[r2SCAN+U] RbK2FeF6 (Fm-3m): calculated direct gap Eg^dir = 5.08 eV